Relaxed structures from a DFT study of interstitial Fe in InAl3As4 (P-43m)

They can include metastable forms and reference structures, such as a clean host or a free molecule. Learned potentials proposed many of the starting structures, and made any amorphous part.

A periodic cell (Al18As24FeIn6, charge -3, net moment 1 μB), relaxed in DD-RSH-CAM with forces of up to 0.16 eV/Å left:
49
Lattice="-5.7807 -5.7807 5.7807 -5.7807 5.7807 5.7807 -5.7807 0 -11.5614" pbc="T T T"
As -7.262 1.458 -7.367
Al -8.555 -2.966 -5.922
In -5.729 -0.006 -5.852
In -11.508 -0.051 -5.778
Al -8.641 2.752 -5.834
As -10.218 -4.273 -4.288
As -7.285 -1.344 -4.27
As -10.022 1.457 -4.284
Fe -8.003 -3.647 -3.617
Al -11.511 2.886 -2.984
Al -2.859 -0.026 -2.922
Al -5.739 2.761 -2.919
Al -11.535 -2.813 -2.846
Al -8.733 -0.046 -2.792
As -13.009 1.452 -1.738
As -15.754 -1.556 -1.549
As -4.26 -1.525 -1.532
As -7.272 1.484 -1.499
As -10.022 4.215 -1.524
As -7.333 -4.25 -1.324
As -10.235 -1.35 -1.339
Al -8.739 -2.78 0.002
In -5.776 -0.034 -0.023
Al -8.583 2.894 -0.002
In -12.177 0.591 0.604
As -13.009 -1.757 1.433
As -9.996 -4.32 1.475
As -7.254 -1.518 1.524
As -9.873 1.497 1.5
As -4.247 1.466 1.466
As -7.205 4.268 1.506
Al -14.346 -0.182 2.814
Al -2.854 -0.038 2.839
Al -11.501 2.805 2.837
Al -5.745 -2.918 2.859
Al -8.588 0.001 2.898
Al -5.73 2.84 2.876
As -7.26 -4.301 4.222
As -10.025 -1.551 4.208
As -4.239 -1.531 4.239
As -7.224 1.482 4.295
Al -8.656 -2.949 5.726
In -11.51 -0.03 5.719
Al -8.656 2.864 5.739
As -7.288 -1.558 7.22
As -10.042 1.485 7.239
As -7.261 4.258 7.216
Al -8.643 -0.038 8.566
In -11.522 -0.052 11.473

A periodic cell (Al18As24FeIn6, charge -3, net moment 3 μB), relaxed in DD-RSH-CAM:
49
Lattice="-5.7807 -5.7807 5.7807 -5.7807 5.7807 5.7807 -5.7807 0 -11.5614" pbc="T T T"
As -7.259 1.464 -7.355
As -9.987 4.214 -7.334
Al -8.603 -2.968 -5.923
In -5.714 -0.014 -5.863
In -11.513 -0.027 -5.785
Al -8.653 2.776 -5.831
As -10.223 -4.28 -4.3
As -7.275 -1.371 -4.278
As -10.025 1.462 -4.283
Fe -8.034 -3.573 -3.553
Al -11.515 2.9 -2.983
Al -2.864 -0.015 -2.936
Al -5.737 2.776 -2.904
Al -11.548 -2.796 -2.844
Al -8.746 -0.069 -2.802
As -13.007 1.473 -1.696
As -4.236 -1.512 -1.52
As -7.267 1.464 -1.514
As -10.016 4.223 -1.533
As -7.299 -4.277 -1.351
As -10.236 -1.354 -1.343
Al -8.742 -2.787 -0.018
In -5.772 -0.027 -0.019
Al -8.576 2.895 -0.021
In -12.178 0.608 0.628
As -10.008 -4.313 1.467
As -13.019 -1.723 1.456
As -7.247 -1.544 1.504
As -9.868 1.487 1.488
As -4.247 1.468 1.468
As -7.213 4.265 1.494
Al -14.372 -0.168 2.792
Al -2.853 -0.021 2.844
Al -11.441 2.818 2.85
Al -5.742 -2.943 2.861
Al -8.594 -0.022 2.88
Al -5.739 2.817 2.864
As -7.26 -4.306 4.222
As -10.008 -1.571 4.213
As -4.25 -1.521 4.231
As -7.233 1.474 4.273
Al -8.644 -2.97 5.739
In -11.472 -0.054 5.736
Al -8.651 2.836 5.737
In -5.761 5.71 5.676
As -7.286 -1.542 7.226
As -10.03 1.481 7.25
As -7.269 4.253 7.221
Al -8.639 -0.028 8.6

A periodic cell (Al18As24FeIn6, charge +4, net moment 4 μB), relaxed in DD-RSH-CAM:
49
Lattice="-5.7807 -5.7807 5.7807 -5.7807 5.7807 5.7807 -5.7807 0 -11.5614" pbc="T T T"
As -7.313 -1.491 -10.024
As -7.356 1.507 -7.276
Al -8.701 -2.883 -5.882
In -5.698 0.106 -5.88
Al -8.707 2.908 -5.776
As -10.113 -4.303 -4.301
As -7.256 -1.466 -4.304
As -10.088 1.542 -4.28
Al -11.702 -2.879 -2.897
Fe -8.683 -2.879 -2.88
Al -2.892 0.005 -2.867
Al -8.686 0.099 -2.878
Al -11.586 2.904 -2.897
Al -5.789 2.904 -2.862
As -7.258 -4.302 -1.453
As -10.113 -1.469 -1.454
As -4.259 -1.47 -1.467
As -13.073 1.507 -1.526
As -7.283 1.541 -1.475
As -10.077 4.242 -1.484
In -5.785 -0.005 0.019
Al -8.661 2.908 0.022
Al -8.67 -2.881 0.127
In -11.667 0.107 0.115
As -13.071 -1.532 1.505
As -7.274 -1.475 1.535
As -10.015 1.508 1.521
As -4.291 1.541 1.522
As -7.313 4.293 1.534
As -10.08 -4.274 1.552
Al -5.797 -2.889 2.904
Al -14.466 -0.102 2.903
Al -8.655 -0.005 2.926
Al -2.935 -0.005 2.88
Al -11.451 2.901 2.921
Al -5.795 2.9 2.903
As -7.323 -4.228 4.272
As -10.055 -1.498 4.264
As -4.313 -1.479 4.269
As -7.303 1.542 4.285
In -5.923 5.679 5.667
Al -8.698 -2.885 5.794
In -5.801 -0.005 5.779
Al -8.675 2.897 5.795
In -11.44 -0.101 5.911
As -7.33 -1.468 7.268
As -10.049 1.553 7.318
Al -8.697 0.004 8.672
As -10.054 -1.492 10.051

A periodic cell (Al18As24FeIn6, charge -1, net moment 3 μB), relaxed in DD-RSH-CAM:
49
Lattice="-5.7807 -5.7807 5.7807 -5.7807 5.7807 5.7807 -5.7807 0 -11.5614" pbc="T T T"
As -10.018 -1.537 -7.274
As -7.318 1.496 -7.307
As -10.01 4.227 -7.321
In -5.643 0.095 -5.928
Al -8.613 -2.956 -5.764
Al -8.658 2.841 -5.762
As -10.249 -4.337 -4.343
As -7.212 -1.314 -4.347
As -10.092 1.512 -4.282
Fe -8.313 -3.254 -3.256
Al -11.618 -2.898 -2.908
Al -2.885 -0.016 -2.875
Al -8.651 0.091 -2.909
Al -5.803 2.844 -2.905
Al -11.565 2.885 -2.895
As -10.01 -1.541 -1.55
As -9.989 4.255 -1.575
As -4.286 -1.537 -1.542
As -13.062 1.485 -1.533
As -7.282 1.514 -1.467
As -7.22 -4.339 -1.317
In -11.551 0.035 -0.005
In -5.759 -0.038 -0.018
Al -8.673 2.886 0.003
Al -8.65 -2.896 0.056
As -10.044 -4.28 1.523
As -13.025 -1.546 1.459
As -7.265 -1.484 1.531
As -1.536 -1.525 1.509
As -10.025 1.484 1.511
As -4.28 1.494 1.482
As -7.296 4.256 1.531
Al -14.372 0.022 2.807
Al -11.581 2.824 2.834
Al -5.769 -2.87 2.898
Al -8.633 0.002 2.912
Al -2.918 -0.017 2.87
Al -5.777 2.877 2.883
As -10.024 -1.552 4.231
As -7.284 -4.278 4.26
As -7.271 1.505 4.294
In -5.857 5.635 5.658
Al -8.659 -2.894 5.778
In -5.765 -0.036 5.756
Al -8.685 2.901 5.767
In -11.443 -0.144 5.858
As -7.305 -1.485 7.265
As -10.057 1.513 7.289
Al -8.682 0 8.642

A periodic cell (Al18As24FeIn6, charge +1, net moment 3 μB), relaxed in HSE06 with forces of up to 0.13 eV/Å left:
49
Lattice="-5.7807 -5.7807 5.7807 -5.7807 5.7807 5.7807 -5.7807 0 -11.5614" pbc="T T T"
As -10.053 -1.487 -7.283
As -7.274 1.501 -7.282
Al -8.67 -2.894 -5.825
In -5.752 0.018 -5.805
Al -8.671 2.886 -5.787
As -10.084 -4.405 -4.404
As -13.052 -1.501 -4.276
As -7.262 -1.512 -4.267
As -10.049 1.498 -4.293
As -13.08 4.252 -4.254
Al -11.57 -2.895 -2.895
Al -2.882 0.005 -2.9
Al -8.647 0.061 -2.873
Al -11.532 2.889 -2.905
Fe -9.011 -2.919 -2.836
As -7.24 -4.276 -1.505
As -4.244 -1.489 -1.491
As -13.061 1.52 -1.537
As -7.239 1.519 -1.495
As -10.052 4.266 -1.492
As -10.075 -1.362 -1.383
Al -8.649 -2.866 0.041
In -5.761 -0.006 0
Al -8.649 2.886 -0.007
In -11.68 0.088 0.097
As -10.047 -4.282 1.494
As -13.062 -1.544 1.524
As -7.248 -1.496 1.518
As -10.027 1.501 1.499
As -4.267 1.499 1.496
As -7.284 4.267 1.511
Al -11.521 -2.893 2.898
Al -5.753 -2.89 2.893
Al -14.45 -0.045 2.882
Al -8.645 0.002 2.892
Al -2.888 0.009 2.888
Al -11.489 2.898 2.899
Al -5.766 2.876 2.883
As -7.295 -4.253 4.253
As -10.031 -1.498 4.272
As -7.269 1.504 4.279
In -5.905 5.683 5.685
Al -8.663 -2.89 5.789
In -11.527 -0.051 5.814
In -5.779 -0.002 5.779
Al -8.664 2.874 5.778
As -10.054 1.499 7.277
Al -8.669 -0.002 8.664
As -10.045 -1.512 10.046

A periodic cell (Al18As24FeIn6, charge +2, net moment 4 μB), relaxed in DD-RSH-CAM:
49
Lattice="-5.7807 -5.7807 5.7807 -5.7807 5.7807 5.7807 -5.7807 0 -11.5614" pbc="T T T"
As -7.309 1.471 -7.309
Al -8.667 -2.908 -5.885
In -5.673 0.071 -5.898
Al -8.675 2.865 -5.807
As -10.106 -4.358 -4.352
As -7.207 -1.468 -4.357
As -10.057 1.489 -4.314
As -13.066 4.241 -4.269
Al -11.639 -2.911 -2.919
Fe -8.645 -2.914 -2.918
Al -2.865 -0.025 -2.897
Al -8.653 0.071 -2.911
Al -11.552 2.859 -2.924
Al -5.767 2.869 -2.895
As -10.098 -1.481 -1.471
As -4.233 -1.522 -1.505
As -13.053 1.475 -1.547
As -7.251 1.488 -1.505
As -10.045 4.212 -1.523
In -5.756 -0.033 -0.006
Al -8.639 2.866 -0.014
Al -8.646 -2.909 0.066
In -11.633 0.07 0.074
As -10.04 -4.302 1.519
As -13.052 -1.562 1.477
As -7.26 -1.519 1.509
As -10.004 1.479 1.493
As -4.271 1.484 1.486
As -7.29 4.235 1.511
Al -5.768 -2.919 2.877
Al -14.438 -0.112 2.87
Al -8.641 -0.022 2.893
Al -2.902 -0.025 2.856
Al -11.456 2.874 2.881
Al -5.768 2.85 2.878
As -10.026 -1.545 4.241
As -4.282 -1.515 4.246
As -4.245 4.237 4.24
As -7.287 -4.275 4.252
As -12.99 1.421 4.316
As -7.275 1.488 4.262
In -5.87 5.656 5.664
Al -8.668 -2.922 5.773
In -5.778 -0.026 5.753
Al -8.648 2.857 5.77
In -11.449 -0.131 5.864
As -7.29 -1.513 7.248
As -10.035 1.498 7.282
Al -8.667 -0.026 8.647
